DFT results

According to r2SCAN+rVV10, BaSb₃ (space group C2/m) has a √⟨u²⟩ per Cartesian component for Ba at 298 K of 0.117 Å and a √⟨u²⟩ per Cartesian component for Sb at 298 K of 0.120 Å.
At the r2SCAN meta-GGA level, Cs₄IrO₄ (space group C2/m) shows a √⟨u²⟩ per Cartesian component for Cs at 298 K of 0.140 Å, a √⟨u²⟩ per Cartesian component for Ir at 298 K of 0.104 Å and a √⟨u²⟩ per Cartesian component for O at 298 K of 0.145 Å.
At the r2SCAN+U level, BaMoF₆ (space group P1̄) shows a √⟨u²⟩ per Cartesian component for Ba at 298 K of 0.102 Å, a √⟨u²⟩ per Cartesian component for Mo at 298 K of 0.089 Å and a √⟨u²⟩ per Cartesian component for F at 298 K of 0.128 Å.
According to r2SCAN+rVV10, SbF5 (space group C2/c) has a √⟨u²⟩ per Cartesian component for Sb at 298 K of 0.110 Å and a √⟨u²⟩ per Cartesian component for F at 298 K of 0.146 Å.
At the r2SCAN+rVV10 level, NbS₃-I (space group P1̄) shows a √⟨u²⟩ per Cartesian component for Nb at 298 K of 0.070 Å and a √⟨u²⟩ per Cartesian component for S at 298 K of 0.091 Å.
According to r2SCAN meta-GGA, Y₄GeO₈ (space group Pnma) has a √⟨u²⟩ per Cartesian component for Y at 298 K of 0.068 Å, a √⟨u²⟩ per Cartesian component for Ge at 298 K of 0.065 Å and a √⟨u²⟩ per Cartesian component for O at 298 K of 0.086 Å.
At the r2SCAN meta-GGA level, Pt₃In₂ (space group P6₃/mmc) shows a √⟨u²⟩ per Cartesian component for Pt at 298 K of 0.075 Å and a √⟨u²⟩ per Cartesian component for In at 298 K of 0.081 Å.
According to r2SCAN+rVV10, Ag₂ZnGeTe₄ (space group I4̄) has a √⟨u²⟩ per Cartesian component for Ag at 298 K of 0.176 Å, a √⟨u²⟩ per Cartesian component for Zn at 298 K of 0.145 Å, a √⟨u²⟩ per Cartesian component for Ge at 298 K of 0.115 Å and a √⟨u²⟩ per Cartesian component for Te at 298 K of 0.131 Å.
At the r2SCAN+rVV10 level, SrHgGeSe₄ (space group Ama2) shows a √⟨u²⟩ per Cartesian component for Sr at 298 K of 0.129 Å, a √⟨u²⟩ per Cartesian component for Hg at 298 K of 0.211 Å, a √⟨u²⟩ per Cartesian component for Ge at 298 K of 0.107 Å and a √⟨u²⟩ per Cartesian component for Se at 298 K of 0.120 Å.
According to r2SCAN+rVV10, BaLaAgSe₂S (space group Cmcm) has a √⟨u²⟩ per Cartesian component for Ag at 298 K of 0.118 Å, a √⟨u²⟩ per Cartesian component for Ba at 298 K of 0.110 Å, a √⟨u²⟩ per Cartesian component for La at 298 K of 0.089 Å, a √⟨u²⟩ per Cartesian component for Se at 298 K of 0.100 Å and a √⟨u²⟩ per Cartesian component for S at 298 K of 0.095 Å.
At the r2SCAN meta-GGA level, NiSeS (space group P2₁3) shows a √⟨u²⟩ per Cartesian component for Ni at 298 K of 0.080 Å, a √⟨u²⟩ per Cartesian component for Se at 298 K of 0.072 Å and a √⟨u²⟩ per Cartesian component for S at 298 K of 0.075 Å.
According to r2SCAN meta-GGA, Sr(OH)Br (space group C2/m) has a √⟨u²⟩ per Cartesian component for Sr at 298 K of 0.128 Å, a √⟨u²⟩ per Cartesian component for O at 298 K of 0.132 Å, a √⟨u²⟩ per Cartesian component for H at 298 K of 0.217 Å and a √⟨u²⟩ per Cartesian component for Br at 298 K of 0.142 Å.
At the r2SCAN meta-GGA level, ThPdIn (space group P6̄2m) shows a √⟨u²⟩ per Cartesian component for Th at 298 K of 0.083 Å, a √⟨u²⟩ per Cartesian component for Pd at 298 K of 0.096 Å and a √⟨u²⟩ per Cartesian component for In at 298 K of 0.085 Å.
According to r2SCAN meta-GGA, monoclinic LaVO₄ has a √⟨u²⟩ per Cartesian component for La at 298 K of 0.079 Å, a √⟨u²⟩ per Cartesian component for V at 298 K of 0.073 Å and a √⟨u²⟩ per Cartesian component for O at 298 K of 0.104 Å.
At the r2SCAN meta-GGA level, CaGe(BO₃)₂ (space group R3̄) shows a √⟨u²⟩ per Cartesian component for Ca at 298 K of 0.079 Å, a √⟨u²⟩ per Cartesian component for Ge at 298 K of 0.058 Å, a √⟨u²⟩ per Cartesian component for B at 298 K of 0.067 Å and a √⟨u²⟩ per Cartesian component for O at 298 K of 0.075 Å.
According to r2SCAN meta-GGA, CaInF3 (space group R3m) has a √⟨u²⟩ per Cartesian component for Ca at 298 K of 0.102 Å, a √⟨u²⟩ per Cartesian component for In at 298 K of 0.138 Å and a √⟨u²⟩ per Cartesian component for F at 298 K of 0.146 Å.
According to r2SCAN meta-GGA, CuMg₄O₅ (space group C2/m) has a √⟨u²⟩ per Cartesian component for Cu at 298 K of 0.066 Å, a √⟨u²⟩ per Cartesian component for Mg at 298 K of 0.066 Å and a √⟨u²⟩ per Cartesian component for O at 298 K of 0.067 Å.
According to r2SCAN+rVV10, HfSeS (space group P3m1) has a √⟨u²⟩ per Cartesian component for Hf at 298 K of 0.094 Å, a √⟨u²⟩ per Cartesian component for Se at 298 K of 0.091 Å and a √⟨u²⟩ per Cartesian component for S at 298 K of 0.091 Å.
At the r2SCAN meta-GGA level, TiP₂ (space group Pnma) shows a √⟨u²⟩ per Cartesian component for Ti at 298 K of 0.058 Å and a √⟨u²⟩ per Cartesian component for P at 298 K of 0.066 Å.
According to r2SCAN meta-GGA, Zr5Sn3Se (space group P63/mcm) has a √⟨u²⟩ per Cartesian component for Zr at 298 K of 0.071 Å, a √⟨u²⟩ per Cartesian component for Sn at 298 K of 0.072 Å and a √⟨u²⟩ per Cartesian component for Se at 298 K of 0.075 Å.
According to r2SCAN meta-GGA, SrNb₈O₁₄ (space group Pbam) has a √⟨u²⟩ per Cartesian component for Sr at 298 K of 0.119 Å, a √⟨u²⟩ per Cartesian component for Nb at 298 K of 0.053 Å and a √⟨u²⟩ per Cartesian component for O at 298 K of 0.074 Å.
According to r2SCAN+rVV10, Na₂H₂P₂O₆·6H₂O (space group C2/c) has a √⟨u²⟩ per Cartesian component for Na at 298 K of 0.132 Å, a √⟨u²⟩ per Cartesian component for H at 298 K of 0.181 Å, a √⟨u²⟩ per Cartesian component for P at 298 K of 0.101 Å and a √⟨u²⟩ per Cartesian component for O at 298 K of 0.137 Å.
At the r2SCAN meta-GGA level, NaDyPd₆O₈ (space group Pm3̄) shows a √⟨u²⟩ per Cartesian component for Na at 298 K of 0.116 Å, a √⟨u²⟩ per Cartesian component for Dy at 298 K of 0.073 Å, a √⟨u²⟩ per Cartesian component for Pd at 298 K of 0.061 Å and a √⟨u²⟩ per Cartesian component for O at 298 K of 0.076 Å.
According to r2SCAN+U, UGeO₄ (space group I4₁/a) has a √⟨u²⟩ per Cartesian component for U at 298 K of 0.061 Å, a √⟨u²⟩ per Cartesian component for Ge at 298 K of 0.061 Å and a √⟨u²⟩ per Cartesian component for O at 298 K of 0.080 Å.
According to r2SCAN+rVV10, TlRe₃Se₄Cl₂ (space group P1̄) has a √⟨u²⟩ per Cartesian component for Tl at 298 K of 0.196 Å, a √⟨u²⟩ per Cartesian component for Re at 298 K of 0.083 Å, a √⟨u²⟩ per Cartesian component for Se at 298 K of 0.100 Å and a √⟨u²⟩ per Cartesian component for Cl at 298 K of 0.129 Å.
At the r2SCAN+U level, CeAsO4 (space group P21/c) shows a √⟨u²⟩ per Cartesian component for Ce at 298 K of 0.078 Å, a √⟨u²⟩ per Cartesian component for As at 298 K of 0.069 Å and a √⟨u²⟩ per Cartesian component for O at 298 K of 0.101 Å.
At the r2SCAN meta-GGA level, MgIn (space group P4/mmm) shows a √⟨u²⟩ per Cartesian component for Mg at 298 K of 0.133 Å and a √⟨u²⟩ per Cartesian component for In at 298 K of 0.122 Å.
At the r2SCAN meta-GGA level, Sr₂ScAlS₅ (space group Cmc2₁) shows a √⟨u²⟩ per Cartesian component for Sr at 298 K of 0.106 Å, a √⟨u²⟩ per Cartesian component for Sc at 298 K of 0.091 Å, a √⟨u²⟩ per Cartesian component for Al at 298 K of 0.094 Å and a √⟨u²⟩ per Cartesian component for S at 298 K of 0.096 Å.
At the r2SCAN+rVV10 level, Ba₂ZnPN (space group P2₁/m) shows a √⟨u²⟩ per Cartesian component for Ba at 298 K of 0.101 Å, a √⟨u²⟩ per Cartesian component for Zn at 298 K of 0.098 Å, a √⟨u²⟩ per Cartesian component for P at 298 K of 0.102 Å and a √⟨u²⟩ per Cartesian component for N at 298 K of 0.109 Å.
At the r2SCAN meta-GGA level, LaRhSi (space group P2₁3) shows a √⟨u²⟩ per Cartesian component for La at 298 K of 0.105 Å, a √⟨u²⟩ per Cartesian component for Rh at 298 K of 0.101 Å and a √⟨u²⟩ per Cartesian component for Si at 298 K of 0.103 Å.
According to r2SCAN+rVV10, AgInGeTe₄ (space group I4̄) has a √⟨u²⟩ per Cartesian component for Ag at 298 K of 0.155 Å, a √⟨u²⟩ per Cartesian component for In at 298 K of 0.129 Å, a √⟨u²⟩ per Cartesian component for Ge at 298 K of 0.115 Å and a √⟨u²⟩ per Cartesian component for Te at 298 K of 0.122 Å.
According to r2SCAN meta-GGA, BaSnSi₃O₉ (space group P6̄c2) has a √⟨u²⟩ per Cartesian component for Ba at 298 K of 0.106 Å, a √⟨u²⟩ per Cartesian component for Sn at 298 K of 0.065 Å, a √⟨u²⟩ per Cartesian component for Si at 298 K of 0.065 Å and a √⟨u²⟩ per Cartesian component for O at 298 K of 0.093 Å.